Calculated properties

Experimentally, unstrained VGa (phase not stated) has a band gap of 0 eV (a metal, no gap). orthorhombic VGa (Cmcm) (using the TaGa cell parameters) was studied in HSE12, where its theoretical bandgap energy equals 0.00 eV.